Calculated properties

r²SCAN+U gives CsPuF5 in C2/c a n(F 2p) per atom summed over filled states of 5.5 and a fluorine 2p band centre (filled states only, valence band top at zero) of -3.08 eV.